formula	case	functional	remark	result
two-atom system of uncharged Sn and Hf in free space	lowest state found, E(AB) − E(A) − E(B)	scalar-relativistic LDA	not checked against measurements; lacks spin-orbit coupling, which matters here	interaction energy (1.8 Å apart) 6.697 eV; interaction energy (2 Å apart) 0.596 eV; interaction energy (2.2 Å apart) -2.140 eV; interaction energy (2.4 Å apart) -3.138 eV
two-atom system of uncharged Al and Pd in free space	lowest state found, E(AB) − E(A) − E(B)	scalar-relativistic r2SCAN	not checked against measurements	interaction energy (0.5 Å apart) 1132.4 eV; interaction energy (0.6 Å apart) 644.9 eV; interaction energy (0.7 Å apart) 390.1 eV; interaction energy (0.8 Å apart) 244.6 eV; interaction energy (0.9 Å apart) 154.9 eV; interaction energy (1 Å apart) 96.75 eV